We ran r2SCAN+rVV10 on C5RuSe5 (#15) (P = 8 GPa) and found that its volume per atom is 18.2 Å³/atom.

When TaCoNi2 (I4/mmm) is calculated with r²SCAN, the volume per atom is 11.9 Å³/atom.